Computed values

According to HISS + transition-state theory with r²SCAN prefactors, interstitial H in amorphous In-Y oxide (In:Y = 5:1) (mean over sites) (remark: a learned potential made the glass; not checked against measurements; leaves out hops that are too fast for the theory, which lowers the mean) has a log10 proton-transfer rate constant (s⁻¹) at 400 °C, O–H···O → O···H–O, lowest-barrier hop, q = +1 of 7.7.
At the rev-vdW-DF2 level, the band of the twist of NH2 bonded to Hf and Si (mixed with the wag of NH2 bonded to Hf and Si; 2 modes per cell) at the reacting site before the step N-HfCl3* + N2H4 → N-HfCl2(NHNH2)* + HCl (earlier: HfCl4 binds at N-H and loses Cl as HCl) on NH2/NH-terminated β-Si3N4(0001) (6.0 NH2 nm⁻², 6.0 NH nm⁻²) (1.5 nm² cell) (remark: such values missed their lab check in r2SCAN+rVV10) shows an ω_harm (intensity-weighted mean) of 953 1/cm.
At the r²SCAN+rVV10 level, Si(111) with a full OH monolayer on the surface Si atoms, after 2.6 nm⁻² of the OH have been replaced by F (1.15 nm² cell) shows a mean QTAIM (Bader) atomic charge of added F bonded to 1 Si of -0.88 e and an average F–Si bond length of added F bonded to 1 Si of 1.617 angstrom.
According to HSE06 hybrid DFT, Ir on Zn's site in ZnTe (space group F-43m) (remark: spin-orbit coupling matters here, and is left out; less sure for a partly filled d or f shell) has a (+/0) defect level above the top of the valence band of 0.31 eV, a (+/0) defect level below the bottom of the conduction band of 2.01 eV, a (0/−) defect level above the top of the valence band of 1.33 eV and a (0/−) defect level below the bottom of the conduction band of 0.99 eV.
According to DFT (PBEsol), MgO:Be (rock salt, 4 Be_Mg in 16 f.u.) (one quasi-random cell, (001) film clamped to the lattice of TiN, space group P1, pseudocubic axes a ≤ b) (remark: not checked against measurements; the film keeps a shear from its dopants' order; includes local shifts around the defects) has an ionic polarization P_ion (nominal charges) of 51.2 μC/cm².
According to HSE06 hybrid DFT, Ti on Zr's site next to interstitial F in monoclinic ZrO2 (space group P21/c) (charge -2, spin 1/2, about C1 symmetry, nucleus: O with 2 Zr at 2.04 to 2.07 Å, 1 Ti at 2.13 Å and 1 F at 2.30 Å, 2.13 Å from the atom with the most spin) has a ¹⁷O A_iso of 1.66 MHz, an A_dip(¹⁷O) (A∥ = A_iso + 2A_dip) of -1.82 MHz, a ¹⁷O nuclear quadrupole coupling e²Qq/h of 2.58 MHz, an asymmetry of the EFG tensor of 0.21 and a site spin magnetisation (Voronoi-cell integration) of 0.013 electrons.
According to rev-vdW-DF2, the reaction Mo(CH2CHCH2)Cp(CO)2* + H* → MoCp(CO)2* + CH3CHCH2* on Mo(321) precovered with 10.8 H per nm² (1.67 nm² cell) (remark: this method missed its lab check on clean surfaces' barriers; the clean surface's value is doubtful; the barrier may be too low, as DFT didn't follow the whole path; the clean surface was searched harder than the layer; the clean surface's cell may differ in width; it binds differently on the clean surface) has a difference in gas-referenced transition-state energy between the covered and clean surfaces (covered − clean) of 2.51 eV.
At the PBEsol on HSE06 geometries level, C on O's site next to Ca on Ga's site in beta-Ga2O3 (space group C2/m) (charge 0, spin 1/2, on the O site with 3 Ga at a mean 1.91 Å and the Ga site with 6 O at a mean 2.00 Å, about C1 symmetry, nucleus: Ga with 3 O at 1.84 to 1.87 Å and 1 C at 1.95 Å, 1.95 Å from the atom with the most spin) shows a nuclear quadrupole coupling constant (NQCC) of gallium-69 of -32.5 MHz and a site spin magnetisation (Voronoi-cell integration) of 0.017 electrons.
At the harmonic transition-state theory on rev-vdW-DF2 level, the reaction Rh(acac)(cod)* → Rh(cyclo[CH2CH2CHCHCH2CHCHCH])(acac)* + H* on Rh(211) precovered with 11.2 H per nm² (1.78 nm² cell, acac: acetylacetonate, cod: 1,5-cyclooctadiene) (remark: this method missed its lab check on clean surfaces' barriers; may be too fast, as any rise to the separated fragments isn't counted) shows a log10 k_f(200 °C) in s⁻¹ of 3.5, a log10 k_f(300 °C) in s⁻¹ of 5.2 and a log10 k_f(400 °C) in s⁻¹ of 6.3.
According to RPBE//rev-vdW-DF2, the reaction CO2* → CO* + O* on Si-terminated tetragonal MoSi2(112) precovered with 9.7 CO per nm² (1.24 nm² cell) (remark: the surface itself rearranges; the layer rearranges into a lower form than its reference; an adsorbed state may be short-lived; the layer has a lower arrangement that the search missed; the layer rearranges into a higher form than its reference, and a lower one may exist; may include a further rebuilding of the surface; the products may have a lower form, or attract) has an E_TS − E(separately adsorbed products) of 0.25 eV.
According to RPBE on r²SCAN+rVV10 geometries, a short-circuited IrAl/PbZr0.5Ti0.5O3/IrAl (001) heterostructure with Ir-terminated IrAl and with PbZr0.5Ti0.5O3 in the tetragonal P4mm phase (16 cation planes thick, ending in (Zr,Ti)O2 below and PbO above, ordered alloy, CsCl-type IrAl strained to fit the film, abrupt single-domain model, at the top electrode) (remark: the same calculation in r2SCAN+rVV10 missed its lab check; the electrode is strained by up to 5.7%; sensitive to the k-mesh; carriers spilled into the film in r2SCAN+rVV10, so barriers and fields reflect a pinned band edge, not the interface; includes any change in the interface's bonding) has a Φ_n(P away from electrode) − Φ_n(P toward electrode) of 0.17 eV.
At the r²SCAN+rVV10 level, a short-circuited metal-insulator-metal stack (metal: Cu(111), insulator: wurtzite Al0.86B0.14N(0001)) (8 cation planes thick, ordered alloy with zigzag chains of the rarer cation, fcc Cu strained to fit the film, abrupt single-domain model, at the interface that the polarization points away from) (remark: not checked against measurements; the electrode is strained by up to 6.1%) shows a distance between the film's outermost cation plane and the first electrode plane of 2.42 angstrom, a first-layer buckling of the electrode of 0.13 angstrom, a QTAIM charge per unit area on the closer half of the electrode of 3.44 e/nm², an avg. Bader charge, outermost film N of -2.12 e and a height of the film's outermost N atom relative to its last cation plane of 0.63 angstrom.
At the ωB97M-V/C-PCM//B3LYP-D4 with no outer waters level, the aqueous equilibrium [Fe(H2O)6]³⁺ + C6H12NO4⁻ ⇌ [Fe(C6H12NO4)(H2O)2]²⁺ + 4 H2O (ligand, in any protonation state: bicinate) (remark: the same calculation in ωB97M-V/SMD missed its lab check) shows a common logarithm of the equilibrium binding constant at 25 °C of 33.8.
At the rev-vdW-DF2 level, the surface reaction NH3_ads → NH2_ads + H_ads on Ir(111) with 2.9 × 10¹⁴ cm⁻² of preadsorbed PF3 (1.03 nm² cell) (remark: not checked against measurements) shows a reaction energy with each species adsorbed separately of 0.41 eV.
According to PBEsol ΔSCF on r²SCAN+rVV10 geometries, a surface N atom (bonded to 5 Ta, and to Mo of the adsorbate; 0.6 Å below the adsorbate-free surface's top heavy atom) beside the adsorbed product of the step MoO2Cl2 → MoO2Cl* + Cl* on bare cubic TaN(100), distorted (coverage 0.65 per nm²) (remark: its lab check passed, but had no case like this; the thin slab distorts; the surface is metastable, as it has a lower form; the program warned about the relaxation's electronic state; the slab is probably too thin, so it may be 0.4 eV off; the product may have lower forms) has a binding energy of the N 1s photoemission line (zero at the Fermi level, calibrated using one measured line) of 397.78 eV and a N 1s BE shift from the substrate signal of -0.86 eV.
According to r²SCAN on r²SCAN+rVV10 geometries, a surface Ru atom (bonded to H, O and 9 Ru; 1.2 Å below the adsorbate-free surface's top heavy atom; one of 2 alike) beside reacted SiH2(NEt2)2 (split into C8H20N2Si (on O and Ru) and 2 × H (on Ru)) on (2×2)-O_hcp/Ru(0001) at θ_O = 0.25 (coverage 0.57 per nm²) (remark: other products may be lower) has a Ru Bader charge (ground state) of 0.16 e, a q_Bader(Ru) with the core hole (hole charge included) of -0.15 e and a CLS_max − CLS_min for Ru 3d5/2 over like atoms (initial state) of 0.06 eV.
At the r²SCAN on HSE06 geometries level, a defect pair of a La-for-Hf substitution and an Y-for-Zr substitution in hafnium zirconate (HfZrO4) (space group Pc, monoclinic) (polar orthorhombic phase, Hf and Zr in alternate (001) planes, charge -1, spin 1/2, about C1 symmetry, nucleus: O with 1 Hf at 2.02 Å, 1 Zr at 2.15 Å, 1 O at 2.28 Å and 1 La at 2.53 Å, 2.28 Å from the atom with the most spin) (remark: this charge is never the stable one; the defect's images may have set the spin's place; in a test radical the isotropic part was over 25% off the all-electron value) shows a ¹⁷O A_iso of -63.5 MHz and an A_dip(¹⁷O) (A∥ = A_iso + 2A_dip) of -62.5 MHz.
At the r²SCAN+rVV10 level, the band of the Ru-C stretch of CH bonded to two C and Ru (mixed with the skeletal bend at CH bonded to two C and Ru; one mode per cell) at the reacting site after the step Ru(chd)(CO)3 → Ru(chd)(CO)2* + CO (chd = 1,3-cyclohexadiene) on α-cristobalite SiO2(101) with 4.9 single silanols per nm² (1.6 nm² cell) (remark: the product may have lower forms; less sure, as it couples to atoms that were held) shows a proportion of the band due to the named motion of 31 %.
At the ωB97X-D3(BJ) level, the gas-phase ligand exchange CuI + SiH(CH3)3 → CuH + SiI(CH3)3 shows a Cu–I bond distance (reacting bond, first reactant) of 2.37 angstrom, a MBO of the reacting Cu–I bond in reactant 1 of 1.04, a Hirshfeld partial charge on the Cu atom of the first reactant of 0.36 e, a length of the silicon–hydrogen bond that reacts in the second reactant of 1.49 angstrom, a Si–H Mayer bond order in the second reactant (reacting bond) of 0.94 and a Si Hirshfeld charge (reactant 2) of 0.36 e.
At the LAK on r²SCAN geometries level, an O atom (bonded to 2 Ga and 1 Zn; 2.52 Å from the defect) at an O vacancy with one H 4.2 Å away (charge -1; as H on metal; the missing O was bonded to 2 In and 1 Zn; the metals nearest to the vacant site are In at 1.6 Å, In at 1.8 Å, Zn at 2.2 Å, Zn at 2.6 Å and In at 3.4 Å) in low-density amorphous structure of InGaZnO4 at 5.24 grams per cubic centimetre (remark: such values missed their lab check; a learned potential made the glass; metals trap two of the electrons, and in HSE06 such forms are almost never as stable as charge +1) shows an oxygen-17 quadrupolar coupling C_Q of 4.58 MHz.
According to DFT (PBEsol), the fcc Ir(111) / 7 atomic planes of hcp Ru(0001) / fcc Ir(111) junction (listed from the bottom up, strained by up to 0.4%, close-packed rows parallel, the two leads twinned) (remark: the same calculation in r2SCAN missed its lab check; an idealized interface) has an adhesion energy between the ruthenium layer and the upper iridium of 5.87 J/m2.
According to r2SCAN meta-GGA, a defect pair of a Mg-for-Si substitution and a vanadium-for-Si substitution in 4H-carborundum (4H polytype, charge -2, C1 symmetry, atom: the defect's Mg, with 4 C as neighbours) has an on-site IFC along the stiffest principal axis (rest of the lattice fixed) of 14.7 eV/Å², an on-site force constant along the intermediate principal axis (all other atoms fixed) of 13.7 eV/Å² and an on-site force constant along the softest direction (all other atoms fixed) of 12.9 eV/Å².
At the DD-PBE0 on HSE06 geometries level, F on O's site next to Mg on Ti's site in anatase TiO2 (space group I41/amd) (charge 0, spin 1/2, about C2v symmetry, nucleus: Ti with 6 O at 1.84 to 2.07 Å, 2.07 Å from the atom with the most spin, mean of 2 alike) (remark: this charge is never the stable one) shows a ⁴⁷Ti isotropic hyperfine coupling constant of 3.05 MHz, a dipolar hyperfine constant T for ⁴⁷Ti (A∥ = a_iso + 2T) of -0.18 MHz, a C_Q(⁴⁷Ti) of 16.2 MHz and a site spin magnetisation (Voronoi-cell integration) of -0.023 electrons.
According to RPBE//rev-vdW-DF2, the reaction Mo(NH3)P(PF3)2* → MoP(PF3)2* + NH3* on Mo/N-terminated β-Mo2N(001) (remark: this method puts whole depositions too far uphill; the program warned about an electronic state) has a reaction energy with each species adsorbed separately of 0.22 eV.
According to r²SCAN+rVV10, zb-Al0.75Sc0.25N:Ca,Ti with Ca on 8.33% and Ti on 8.33% of cation sites (stress-free, one quasi-random Al28Sc12Ti4Ca4N48 cell) has an effective CN of Al of 4.0, an average bond length of Al of 1.917 angstrom, an effective CN of Sc of 3.9, an average bond length of Sc of 2.066 angstrom, an effective CN of Ca of 4.0 and an average bond length of Ca of 2.267 angstrom.
At the DD-PBE0 on HSE06 geometries level, a defect pair of a Mg-for-Hf substitution and a Nb-for-Hf substitution in m-hafnium(IV) oxide (charge 0, spin 1/2, about C1 symmetry, nucleus: O with 3 Hf at 2.05 to 2.19 Å, 2.63 Å from the atom with the most spin) (remark: this charge is never the stable one; the sign means little, as η is near 1) shows a ¹⁷O nuclear quadrupole coupling e²Qq/h of -1.54 MHz.
At the LAK on r²SCAN geometries level, an In atom (bonded to 5 O at 2.08 to 2.16 Å) in amorphous In-Ga-O with In:Ga = 2:1 (defect-free, quenched sample 5) (remark: such values missed their lab check, which had only other elements; a learned potential made the glass) shows a nuclear quadrupole interaction constant C_Q(¹¹⁵In) of -61 MHz.
At the PBEsol ΔSCF on r²SCAN+rVV10 geometries level, a C atom (bonded to H and 2 C; C-C 1.38 to 1.39 Å; one of 2 alike) of intact adsorbed pyridine on bare, unpassivated (10-10) GaN (coverage 1.01 per nm²) (remark: not checked against measurements; less sure, as electrons probably drifted into a level that the hole pulls down) shows a core-level C 1s binding-energy shift (relative to C bonded to H and 2 C in gaseous pyridine, the lower in binding energy of 2 such) of 0.25 eV.
According to r²SCAN+rVV10, trisilylamine adsorbed on bare bixbyite In2O3(111) (coverage 0.56 per nm², intact) (remark: at best metastable, as a reacted form is lower in r2SCAN+rVV10) has an adsorbate net charge from Bader analysis of 0.16 e and an adsorption-induced vacuum level shift of 0.12 eV.
According to RPBE//rev-vdW-DF2, *SiF4 → *SiF3 + *F on the Co/Si-terminated CoSi2(110) facet has a barrier height from the adsorbed reactant to the transition state of 1.24 eV and an apparent activation energy relative to the gas-phase reactant of 1.31 eV.
At the PBEsol ΔSCF on r²SCAN+rVV10 geometries level, an S atom (bonded to H and C, and to Zn of the surface; donating an H bond to O) of intact adsorbed EtSH on hydroxylated wurtzite ZnO(0001) (5.6 bridging OH/nm²) (coverage 0.92 per nm²) (remark: its lab check passed, but had no case like this; the slab has an unscreened polarization field; the slab's own field lowers the top's lines by roughly 0.2 eV against the substrate's; at best metastable, as a reacted form is lower; a bond of the surface opens) shows a S 2p3/2 BE (vs. E_vac of the adsorbate-free surface, one-point calibration to experiment) of 167.27 eV.
According to RPBE on r²SCAN geometries, interstitial Mn diffusion in zirconium disilicide (ZrSi2) (space group Cmcm, orthorhombic) (axes c < a < b) (remark: not checked against measurements) has a migration barrier within the (010) plane of 3.65 eV, an upper limit on the migration energy for diffusion in all three dimensions of 5.34 eV and a solution energy at the highest saddle point, relative to bulk Mn of 3.16 eV.